Relaxed structures from a DFT study of these cases:
- the reaction YCl3* + PEt3(g) → YCl3(PEt3)* at a top Y atom (originally bonded to 5 O) on bare bixbyite Y2O3(111)
- the reaction YCl3(PEt3)* + 3 H* (on O) → Y vacancy holding 3 H + YCl3(PEt3)(g) at a top Y atom (originally bonded to 5 O) on bare bixbyite Y2O3(111)
- the reaction Y* + 3 HCl(g) + PEt3(g) → Y vacancy holding 3 H + YCl3(PEt3)(g) at a top Y atom (originally bonded to 5 O) on bare bixbyite Y2O3(111)
- the etch reaction 1/2 Y2O3(s) + 3 HCl(g) + PEt3(g) → YCl3(PEt3)(g) + 1.5 H2O(g) of bulk Y2O3 (Ia-3)
- a top Y atom (originally bonded to 5 O) carrying 3 Cl (the surface has 3 H on its O atoms) on bare bixbyite Y2O3(111)
- a top Y atom (originally bonded to 5 O) carrying 3 Cl and 1 PEt3 (the surface has 3 H on its O atoms) on bare bixbyite Y2O3(111)

They can include metastable forms and reference structures, such as a clean host or a free molecule. Learned potentials proposed many of the starting structures, and made any amorphous part.

A slab (C6Cl3H18O72PY48), relaxed in r2SCAN+rVV10 with the first 40 atoms held:
148
Lattice="14.9658 0 0 -7.4829 12.9608 0 0 0 27.5" pbc="T T F"
O -0.028 6.558 6
O -1.793 9.699 6
O 1.81 9.658 6
O 3.585 6.307 6.317
O -3.818 6.697 6.316
O 0.222 12.912 6.317
O 9.199 3.11 6.449
O 7.665 6.412 6.45
O 10.955 0.029 6.457
O 5.573 3.434 6.451
O 2.027 3.454 6.459
O 9.457 9.473 6.458
Y -0.003 8.639 6.75
Y 7.278 2.026 6.811
Y 9.565 5.29 6.811
Y 5.596 5.64 6.811
Y -1.866 5.791 6.893
Y 3.394 8.45 6.894
Y -1.538 11.675 6.894
Y 11.103 2.109 7.04
Y 3.754 2.286 7.041
Y 1.62 5.534 7.039
Y 7.582 8.562 7.041
Y -3.504 8.785 7.039
Y 1.873 11.597 7.039
Y 0.318 2.337 7.259
Y -5.621 11.512 7.259
Y 5.294 12.068 7.259
O 1.976 0.774 7.368
O 13.301 1.325 7.368
O 7.161 10.857 7.368
O 5.379 0.816 7.641
O 11.563 4.25 7.64
O 5.496 7.889 7.642
O -0.355 4.382 7.806
O 3.86 10.463 7.805
O -3.515 11.071 7.805
O -1.696 7.598 8.076
O 1.743 7.694 8.076
O -0.058 10.624 8.076
O 5.638 5.283 8.944
O 7.613 2.3 9.012
O 9.22 5.341 9.003
O 3.631 2.457 9.208
O 7.812 8.557 9.214
O 10.941 1.991 9.261
O 2.006 5.104 9.327
O 0.259 2.07 9.434
O -4.049 8.635 9.361
O -5.813 11.674 9.441
O 2.03 12.137 9.372
O 5.509 12.15 9.446
Y 5.586 1.302 9.829
Y 11.152 4.277 9.753
Y 5.782 7.473 9.828
Y 2.123 0.889 9.885
Y 13.113 1.387 9.858
Y 7.343 4.379 9.9
Y 7.198 10.645 9.858
Y 0.034 4.282 10.018
Y -3.747 10.781 10.015
Y 3.731 10.784 10.025
Y 3.92 4.462 10.195
Y 1.834 7.229 10.212
Y 9.389 7.277 10.237
Y -2.057 7.741 10.216
Y 0.252 10.872 10.237
Y 9.105 1.089 10.257
O -0.246 6.42 10.608
O 1.977 9.46 10.579
O -1.735 9.931 10.629
O 4.028 0.002 10.709
O 12.945 3.49 10.68
O 5.443 9.464 10.684
O 7.16 0.021 10.843
O -3.577 6.219 10.851
O 3.935 6.682 10.858
O 5.787 3.222 11.016
O 7.315 6.348 11.022
Cl 9.31 3.82 11.726
O 13.204 0.94 11.999
O 1.645 1.101 12.04
O 7.596 10.874 11.991
O 0.26 4.058 12.217
O -4.052 10.526 12.165
O 3.636 11.096 12.233
O 3.41 4.249 12.274
O 9.506 0.829 12.388
O 9.466 7.621 12.395
O 1.637 7.384 12.516
O -1.755 7.784 12.563
O 0.233 10.63 12.635
Y 2.164 9.521 12.793
Y -1.757 3.104 12.94
Y -0.162 6.147 12.858
Y -2.013 9.992 12.887
Y 5.602 9.915 12.992
Y -4.004 12.828 13.01
Y 3.635 6.391 13.12
Y -3.554 6.69 13.112
Y -0.083 12.846 13.078
Y 5.409 3.282 13.193
Y 7.513 6.642 13.199
Y 7.516 12.805 13.156
Y 11.562 0.059 13.252
Y 1.925 3.003 13.277
Y 9.17 9.793 13.306
O -2.065 5.174 13.571
O 5.681 5.457 13.604
O 3.991 8.509 13.555
O -2.026 12.075 13.584
O 7.205 2.053 13.664
O 3.799 1.943 13.789
O 7.242 8.636 13.755
O 11.47 2.181 13.973
O 5.74 11.853 14.022
Y 9.33 2.407 14.052
O -5.692 11.867 14.055
O -0.061 2.034 14.263
O -3.74 8.772 14.339
O 1.806 5.209 14.361
Cl 9.42 5.264 14.719
H -0.283 1.958 15.196
Cl 1.885 12.602 15.153
H 1.717 5.318 15.311
H -3.643 8.802 15.295
H 6.432 0.854 15.917
H 6.861 4.677 16.254
H 11.706 2.841 16.445
H 5.69 2.083 16.916
C 6.259 1.153 16.95
P 8.77 2.506 17.003
C 6.948 4.653 17.344
H 5.626 0.397 17.418
C 11.497 2.949 17.513
H 9.089 4.813 17.532
H 8.096 0.345 17.732
H 10.51 1.032 17.701
C 7.57 1.303 17.718
H 6.127 4.05 17.733
H 11.317 4.007 17.714
H 6.808 5.673 17.705
C 8.3 4.104 17.789
C 10.307 2.084 17.923
H 12.391 2.656 18.069
H 7.39 1.587 18.761
H 8.324 3.969 18.877
H 10.11 2.157 18.998

A slab (C6Cl3H18O72PY48), relaxed in r2SCAN+rVV10 with the first 40 atoms held:
148
Lattice="14.9658 0 0 -7.4829 12.9608 0 0 0 27.5" pbc="T T F"
O -0.028 6.558 6
O -1.793 9.699 6
O 1.81 9.658 6
O 3.585 6.307 6.317
O -3.818 6.697 6.316
O 0.222 12.912 6.317
O 9.199 3.11 6.449
O 7.665 6.412 6.45
O 10.955 0.029 6.457
O 5.573 3.434 6.451
O 2.027 3.454 6.459
O 9.457 9.473 6.458
Y -0.003 8.639 6.75
Y 7.278 2.026 6.811
Y 9.565 5.29 6.811
Y 5.596 5.64 6.811
Y -1.866 5.791 6.893
Y 3.394 8.45 6.894
Y -1.538 11.675 6.894
Y 11.103 2.109 7.04
Y 3.754 2.286 7.041
Y 1.62 5.534 7.039
Y 7.582 8.562 7.041
Y -3.504 8.785 7.039
Y 1.873 11.597 7.039
Y 0.318 2.337 7.259
Y -5.621 11.512 7.259
Y 5.294 12.068 7.259
O 1.976 0.774 7.368
O 13.301 1.325 7.368
O 7.161 10.857 7.368
O 5.379 0.816 7.641
O 11.563 4.25 7.64
O 5.496 7.889 7.642
O -0.355 4.382 7.806
O 3.86 10.463 7.805
O -3.515 11.071 7.805
O -1.696 7.598 8.076
O 1.743 7.694 8.076
O -0.058 10.624 8.076
O 5.638 5.283 8.945
O 7.613 2.3 9.012
O 9.22 5.341 9.004
O 3.631 2.457 9.208
O 7.812 8.557 9.214
O 10.941 1.991 9.261
O 2.006 5.105 9.327
O 0.259 2.07 9.434
O -4.049 8.635 9.361
O -5.813 11.674 9.441
O 2.03 12.137 9.372
O 5.509 12.15 9.446
Y 5.586 1.302 9.829
Y 11.152 4.277 9.753
Y 5.782 7.473 9.828
Y 2.123 0.89 9.885
Y 13.113 1.387 9.857
Y 7.343 4.379 9.9
Y 7.198 10.645 9.858
Y 0.034 4.282 10.018
Y -3.747 10.781 10.015
Y 3.731 10.783 10.025
Y 3.92 4.462 10.196
Y 1.834 7.229 10.212
Y 9.389 7.277 10.237
Y -2.057 7.741 10.216
Y 0.252 10.872 10.237
Y 9.104 1.088 10.256
O -0.246 6.42 10.608
O 1.977 9.46 10.579
O -1.735 9.931 10.628
O 4.028 0.002 10.709
O 12.945 3.49 10.68
O 5.444 9.464 10.685
O 7.159 0.022 10.842
O -3.577 6.219 10.851
O 3.935 6.683 10.858
O 5.789 3.222 11.018
O 7.315 6.348 11.023
Cl 9.31 3.822 11.726
O 13.206 0.939 11.998
O 1.645 1.101 12.04
O 7.596 10.874 11.992
O 0.261 4.059 12.218
O -4.052 10.526 12.165
O 3.637 11.095 12.233
O 3.411 4.25 12.274
O 9.507 0.831 12.386
O 9.466 7.621 12.396
O 1.637 7.385 12.518
O -1.755 7.784 12.563
O 0.232 10.63 12.633
Y 2.164 9.522 12.794
Y -1.755 3.104 12.939
Y -0.162 6.148 12.858
Y -2.013 9.993 12.887
Y 5.603 9.915 12.994
Y -4.004 12.828 13.009
Y 3.635 6.391 13.121
Y -3.554 6.691 13.113
Y -0.084 12.846 13.078
Y 5.411 3.282 13.196
Y 7.512 6.642 13.2
Y 7.516 12.805 13.158
Y 11.563 0.057 13.25
Y 1.927 3.003 13.278
Y 9.171 9.793 13.308
O -2.065 5.173 13.57
O 5.681 5.458 13.606
O 3.991 8.51 13.555
O -2.026 12.075 13.584
O 7.207 2.053 13.67
O 3.8 1.943 13.788
O 7.242 8.635 13.757
O 11.473 2.179 13.973
Y 9.334 2.406 14.049
O 5.739 11.855 14.027
O -5.692 11.868 14.055
O -0.061 2.035 14.263
O -3.74 8.774 14.34
O 1.809 5.208 14.362
Cl 9.417 5.262 14.718
Cl 1.882 12.581 15.142
H -0.285 1.96 15.196
H 1.726 5.315 15.314
H -3.639 8.81 15.295
H 6.457 0.907 15.958
H 11.813 2.741 16.424
H 6.996 4.707 16.411
H 5.792 2.188 16.949
C 6.309 1.228 16.989
P 8.875 2.47 17.015
H 5.64 0.514 17.472
C 11.629 2.789 17.501
C 7.152 4.67 17.492
H 9.305 4.76 17.542
H 10.577 0.903 17.592
H 8.117 0.336 17.749
C 7.634 1.316 17.743
H 11.497 3.838 17.774
C 8.512 4.074 17.845
C 10.414 1.946 17.879
H 6.338 4.091 17.93
H 7.071 5.691 17.869
H 12.519 2.426 18.019
H 7.478 1.605 18.788
H 8.601 3.928 18.928
H 10.236 1.964 18.96

A slab (C6Cl3H18O72PY48), relaxed in r2SCAN+rVV10 with the first 40 atoms held:
148
Lattice="14.9658 0 0 -7.4829 12.9608 0 0 0 27.5" pbc="T T F"
O -0.028 6.558 6
O -1.793 9.699 6
O 1.81 9.658 6
O 3.585 6.307 6.317
O -3.818 6.697 6.316
O 0.222 12.912 6.317
O 9.199 3.11 6.449
O 7.665 6.412 6.45
O 10.955 0.029 6.457
O 5.573 3.434 6.451
O 2.027 3.454 6.459
O 9.457 9.473 6.458
Y -0.003 8.639 6.75
Y 7.278 2.026 6.811
Y 9.565 5.29 6.811
Y 5.596 5.64 6.811
Y -1.866 5.791 6.893
Y 3.394 8.45 6.894
Y -1.538 11.675 6.894
Y 11.103 2.109 7.04
Y 3.754 2.286 7.041
Y 1.62 5.534 7.039
Y 7.582 8.562 7.041
Y -3.504 8.785 7.039
Y 1.873 11.597 7.039
Y 0.318 2.337 7.259
Y -5.621 11.512 7.259
Y 5.294 12.068 7.259
O 1.976 0.774 7.368
O 13.301 1.325 7.368
O 7.161 10.857 7.368
O 5.379 0.816 7.641
O 11.563 4.25 7.64
O 5.496 7.889 7.642
O -0.355 4.382 7.806
O 3.86 10.463 7.805
O -3.515 11.071 7.805
O -1.696 7.598 8.076
O 1.743 7.694 8.076
O -0.058 10.624 8.076
O 5.638 5.284 8.944
O 7.613 2.3 9.012
O 9.22 5.341 9.003
O 3.631 2.457 9.208
O 7.812 8.557 9.214
O 10.942 1.991 9.261
O 2.006 5.105 9.327
O 0.259 2.07 9.434
O -4.049 8.635 9.361
O -5.813 11.674 9.441
O 2.03 12.137 9.372
O 5.509 12.15 9.446
Y 5.586 1.302 9.829
Y 11.152 4.277 9.753
Y 5.782 7.473 9.827
Y 2.123 0.889 9.885
Y 13.113 1.387 9.858
Y 7.343 4.379 9.9
Y 7.198 10.645 9.858
Y 0.034 4.282 10.018
Y -3.747 10.781 10.015
Y 3.731 10.784 10.025
Y 3.92 4.462 10.195
Y 1.834 7.229 10.212
Y 9.39 7.277 10.237
Y -2.057 7.741 10.216
Y 0.252 10.872 10.236
Y 9.105 1.089 10.257
O -0.245 6.42 10.609
O 1.977 9.46 10.579
O -1.734 9.931 10.629
O 4.028 0.002 10.709
O 12.945 3.49 10.681
O 5.443 9.464 10.683
O 7.16 0.021 10.842
O -3.577 6.218 10.851
O 3.935 6.682 10.858
O 5.788 3.222 11.016
O 7.315 6.348 11.022
Cl 9.31 3.821 11.725
O 13.205 0.94 11.999
O 1.645 1.1 12.04
O 7.597 10.874 11.991
O 0.261 4.058 12.218
O -4.052 10.526 12.165
O 3.637 11.096 12.233
O 3.41 4.249 12.274
O 9.507 0.829 12.387
O 9.466 7.621 12.395
O 1.638 7.385 12.517
O -1.755 7.784 12.563
O 0.233 10.63 12.634
Y 2.165 9.522 12.793
Y -1.756 3.104 12.94
Y -0.161 6.147 12.859
Y -2.012 9.992 12.888
Y 5.602 9.915 12.992
Y -4.004 12.827 13.01
Y 3.635 6.391 13.12
Y -3.554 6.69 13.112
Y -0.084 12.846 13.078
Y 5.41 3.282 13.194
Y 7.512 6.642 13.198
Y 7.516 12.805 13.157
Y 11.563 0.058 13.252
Y 1.926 3.002 13.277
Y 9.17 9.793 13.307
O -2.065 5.173 13.572
O 5.681 5.457 13.605
O 3.992 8.509 13.554
O -2.026 12.074 13.584
O 7.205 2.052 13.667
O 3.8 1.943 13.789
O 7.242 8.636 13.754
O 11.471 2.181 13.974
Y 9.331 2.407 14.049
O 5.74 11.852 14.023
O -5.692 11.867 14.055
O -0.061 2.034 14.263
O -3.741 8.772 14.34
O 1.807 5.208 14.362
Cl 9.419 5.265 14.718
Cl 1.886 12.594 15.147
H -0.284 1.957 15.195
H 1.724 5.315 15.314
H -3.644 8.8 15.296
H 6.479 0.822 15.942
H 6.869 4.659 16.287
H 11.712 2.991 16.455
H 5.732 2.048 16.94
C 6.31 1.125 16.975
P 8.806 2.503 17.002
C 6.971 4.63 17.374
H 5.689 0.364 17.451
C 11.522 3.007 17.532
H 9.113 4.814 17.523
H 10.596 1.054 17.609
H 8.161 0.338 17.747
C 7.625 1.291 17.733
H 6.826 5.648 17.742
H 6.161 4.018 17.772
H 11.323 4.04 17.824
C 8.337 4.097 17.798
C 10.361 2.083 17.893
H 12.433 2.691 18.044
H 7.45 1.579 18.775
H 8.384 3.963 18.885
H 10.168 2.088 18.972

A molecule (C6Cl3H15PY), relaxed in r2SCAN+rVV10:
26
C6Cl3H15PY
Y -2.77 0.345 -1.362
Cl -2.022 -0.604 -3.518
Cl -3.817 -1.153 0.303
Cl -2.938 2.795 -1.079
P -0.2 0.212 -0.152
C 1.162 0.61 -1.313
C 2.577 0.475 -0.762
C 0.015 1.359 1.26
C -1.121 1.258 2.276
C 0.19 -1.443 0.53
C 0.182 -2.533 -0.538
H 1.015 -0.027 -2.189
H 0.969 1.632 -1.654
H 2.793 -0.549 -0.455
H 3.305 0.747 -1.527
H 2.743 1.127 0.096
H 0.981 1.162 1.732
H 0.054 2.365 0.835
H -0.948 1.944 3.105
H -1.211 0.253 2.689
H -2.079 1.52 1.823
H 1.154 -1.396 1.046
H -0.573 -1.649 1.284
H 0.942 -2.358 -1.301
H 0.38 -3.506 -0.088
H -0.785 -2.589 -1.041

A molecule (C6Cl3H15PY), relaxed in r2SCAN+rVV10:
26
C6Cl3H15PY
Y -1.063 -2.671 1.739
Cl -3.317 -2.573 0.727
Cl -0.645 -1.533 3.895
Cl 0.596 -4.279 0.861
P 0.03 -0.491 0.284
C 1.857 -0.473 0.446
C 2.633 0.604 -0.306
C -0.375 -0.537 -1.511
C -0.313 0.78 -2.28
C -0.536 1.138 0.897
C -2.059 1.232 0.957
H 2.191 -1.472 0.152
H 2.04 -0.403 1.523
H 3.689 0.557 -0.035
H 2.567 0.463 -1.385
H 2.277 1.607 -0.069
H 0.301 -1.282 -1.943
H -1.377 -0.966 -1.585
H 0.667 1.251 -2.224
H -0.539 0.604 -3.333
H -1.047 1.493 -1.905
H -0.116 1.929 0.27
H -0.108 1.248 1.896
H -2.471 0.504 1.656
H -2.518 1.046 -0.016
H -2.366 2.225 1.287
